## Ag, substitutional lithium, 1-in-27 replacement
GGA-PBE results
unit-cell parameter a: 4.143 Å
average distance from the dopant site to its 12 nearest neighbors: 2.907 Å
relative change in volume per atom: -0.502 %

## tetragonal MgCdZn2O4 (space group I-42m, No. 121)
SevenNet-0 (machine-learned potential) results
formation energy per atom: -1.64 eV/atom

## monoclinic Ta5MoC6 (space group C2/m, No. 12)
GGA-PBEsol results
atomic volume: 10.8 Å³ per atom

## trigonal Ga3AlSb4 (space group P3m1, No. 156)
GGA-PBEsol results
remark: doubtful: the gap is so narrow that the bands may be crossed or inverted
theoretical lowest direct band-gap energy E_dir: 0.139 eV

## rhombohedral AlBSb2(11-20) (space group R3m, No. 160), 8.0 Å thick
r2SCAN+rVV10 results
theoretical lowest direct band-gap energy E_dir: 0.868 eV

## Zn5S2Te3 (space group Cm), neutral Zn vacancy (site 2 of 5), 30-atom cell
GGA-PBEsol results
remark: doubtful
cell spin magnetic moment: 0.246 μB
largest single-site spin moment (m_max): 0.031 μB

## rhombohedral In3GaAlSb5 (space group R3m, No. 160), neutral gallium antisite on the antimony site (site 4 of 5), 40 atoms per supercell
r2SCAN+D3(BJ) results
remark: doubtful: the moment doesn't fit the electron count, so bands are partly filled on this k-mesh
cell spin magnetic moment: 0.855 μB
largest single-site spin moment (m_max): 0.069 μB

## rhombohedral Zn2SeTe (space group R3m, No. 160), neutral tellurium monovacancy, 28-atom host supercell, chemical potentials taken from the elemental phases
GGA-PBEsol results
energy of formation: 2.56 eV

## monoclinic PdP2(001) (space group C2/c, No. 15), 12.4 Å thick
HSE results
theoretical band-gap energy: 0.00 eV
observed: bulk PdP2 (C2/c): band gap 0.65 eV

## OsSe2 (space group Pa-3), (001) surface, 11.9 Å film
PET-OMat-S (machine-learned potential) results
surface energy γ: 1.05 J/m²

## akimotoite (MgSiO3) (space group R-3), (11-20) surface, 7.1 Å film
GGA-PBEsol results
electron affinity χ: 3.03 eV

## TaTi3Si4 (space group Pmmm)
GGA-PBE results
DOS near EF (about ±0.4 eV): 0.580 states/eV per atom

## rhombohedral MnZnO3 (space group R32, No. 155), praseodymium atom occupying a manganese lattice site, 1-in-8 replacement
HSE results
cell spin magnetic moment: 2 μB
largest single-site spin moment (m_max): 2.570 μB

## LaC2, (110) surface slab, ≈14-Å-thick layer
GGA-PBEsol results
vacuum work function: 2.41 eV

## monoclinic MoAl5 (space group C2/c, No. 15), germanium atom occupying an aluminum lattice site (next to 10 Al and 2 Mo), 1-in-30 replacement
r²SCAN results
DOS near EF (about ±0.4 eV): 0.265 states/eV per atom

## RuCoSi (space group P-62m)
GGA-PBEsol results
DOS near EF (about ±0.4 eV): 1.094 states/eV per atom
spin polarisation in the vicinity of the Fermi level: -40.77 %
largest single-site spin moment (m_max): 1.270 μB